Q: What does r²SCAN+rVV10 give for cubic Li$_{2}$CuSb in F-43m?
A: The average volume per atom is 15.4 Å³ per atom.

Task: estimate the r²SCAN result for MnCo in Pm-3m.
Answer: average volume per atom 11.5 Å³ per atom

Task: estimate the perturbation theory (r²SCAN) result for RhIrS3 in Pca21 (temperature: 600, bands: hse06, carriers: electrons, doping: 19).
Answer: AMSET input high-frequency relative permittivity 18.6

Q: What does r²SCAN give for tetragonal La$_{2}$Bi$_{2}$Ti$_{2}$O$_{3}$ in I4/mmm?
A: The chroma √(a*² + b*²) is 2, the L* is 68, the redness (a*) is 1, the yellowness (b*) is 2, the integrated solar absorptance A$_{sol}$ of an optically flat surface is 61 % and the daylight transmittance at a film thickness of 10 nm is 36 %.

Task: estimate the r²SCAN result for hexagonal Mg$_{2}$HfB$_{6}$ in P6/mmm.
Answer: lowest Drude plasma frequency in any crystal direction 2.80 eV, intraband plasma frequency maximised over crystal directions 6.47 eV, rms Fermi velocity 6.72 10⁵ m/s, product of bulk resistivity and electron mean free path 17.8 10⁻¹⁶ Ω m², product of bulk resistivity and mean free path along the most favourable axis 8.4 10⁻¹⁶ Ω m² and resistivity times electron mean free path along the axis where the product is largest 40.4 10⁻¹⁶ Ω m²

Task: estimate the r²SCAN result for Sr2Te7O16 in P1.
Answer: compression modulus 25 GPa

Q: What does r²SCAN+rVV10 give for orthorhombic ordered ZnAs$_{0.5}$P$_{0.5}$ in Pca2$_{1}$?
A: The E$_{form}$ is -0.21 eV/atom.

Task: estimate the Boltzmann equation in r²SCAN result for AlGe2Si2As in P3m1 (temperature: 300).
Answer: Tr(κ$_{L}$)/3 (r2SCAN, T = 300 K) 81.0 W/(m K), smallest eigenvalue of the κ$_{L}$ tensor at 300 K (r2SCAN-BTE) 64.23 W/(m K), max-to-min anisotropy ratio of the phonon thermal conductivity at 300 K from r²SCAN BTE calculations 1.39, mean ratio of phonon line width to phonon frequency at 300 K (DFT-BTE, r2SCAN) 0.20 % and r2SCAN BTE coherent share of κ$_{lat}$ at 300 K 0.51 %

Q: What does r²SCAN give for trigonal SnNb$_{6}$Se$_{8}$ in P-3?
A: The magnetic moment per atom is 0.00 Bohr magnetons per atom.

Task: estimate the r²SCAN+rVV10 result for trigonal PbZrSi$_{2}$Se$_{6}$ in P312.
Answer: modulus of rigidity 13 GPa and Young's modulus of elasticity 35 GPa

Q: What does r²SCAN give for CaRhIr in P4122?
A: The largest atom-resolved magnetic moment is 0.31 μB, the magnetization is 0.12 T, the absolute spin polarisation at the Fermi level is 16 % and the min(E$_{non}$-FM) − E$_{FM}$ is 8 meV per magnetic atom.

Q: What does r²SCAN give for rhombohedral Li$_{3}$Ti$_{4}$O$_{8}$ in R-3m?
A: The Q$_{LSP}$ (−ε′/ε″) at 555 nm is 0.00 and the optical reflectance for 555 nm light is 10 %.

Q: What does HSE06+D3 give for BaCu2O4 in I41/a?
A: The magnetic moment per atom is 0.00 Bohr magnetons per atom.

Q: What does HSE06 give for cubic Cu$_{3}$TaTe$_{2}$Se$_{2}$ in F-43m?
A: The E$_{form}$ is -0.53 eV/atom.

Q: What does r²SCAN give for rhombohedral NiB$_{12}$ in R-3m?
A: The E$_{form}$ is 0.10 eV/atom.

Task: estimate the r²SCAN result for tetragonal LiFeAs in P4/nmm.
Answer: E$_{form}$ -0.50 eV/atom

Q: What does r²SCAN+U give for AgPb2Zn2GaW2O12 in Ibca?
A: The average volume per atom is 13.2 Å³ per atom.

Q: What does r²SCAN give for a (10-10)-oriented surface of hexagonal RaPo in P6$_{3}$/mmc?
A: The surface energy per unit area is 0.37 J m⁻².

Task: estimate the r²SCANh, of the electrons alone, at long wavelengths result for triclinic LiNbWO$_{6}$ in P1.
Answer: birefringence Δn 0.479 and refractive index 1.965

Q: What does r²SCAN+U give for rhombohedral HgNiO$_{2}$ in R-3m (temperature: 300, grain: 50) (remark: without scattering by spins)?
A: The largest principal value of the r2SCAN+U BTE lattice thermal conductivity tensor at 300 K is 29.65 W/(m K), the r2SCAN+U BTE mean phonon thermal conductivity at 300 K neglecting phonon-isotope scattering is 21.91 W/(m K), the κ$_{ph}$,a (300 K, r2SCAN+U BTE) is 17.26 W/(m K), the b-axis lattice thermal conductivity κ$_{l}$ at T = 300 K from Boltzmann transport theory at the r²SCAN+U level is 17.26 W/(m K) and the phonon thermal conductivity in the c direction at 300 K from the BTE with r2SCAN+U force constants is 29.65 W/(m K).

Task: estimate the Meep, on r²SCAN with the gap of HSE06 result for 3R-MoSeS.
Answer: wire-grid extinction ratio (ER) at λ = 365 nm 51.8 dB and wire-grid polarizer transmittance at 365 nm 59 %

Task: estimate the r²SCAN result for sulvanite-type Cu$_{3}$VSe$_{4}$.
Answer: modulus of rigidity 24 GPa and Young's modulus of elasticity 59 GPa

Task: estimate the ensemble Monte Carlo (on r²SCAN's valleys corrected by HSE06) result for tetragonal Li$_{3}$InP$_{2}$ in P4$_{2}$/nmc.
Answer: relative decrease in electron velocity between the peak-velocity field and twice that field 10 %, peak electron drift velocity 1.54 10⁷ cm/s, field E at which electron v$_{d}$ reaches 90% of v$_{max}$ 33 kV/cm, Monte Carlo electron mobility along the field 720 cm²/(V s), average electron energy at 100 kV/cm 0.305 eV and electron ⟨v⟩ over the first 50 nm travelled at F = 100 kV/cm 2.13 10⁷ cm/s

Task: estimate the r²SCAN, from the Fermi surface result for τ-Ti$_{3}$Ni$_{20}$B$_{6}$.
Answer: mean plasma frequency 2.45 eV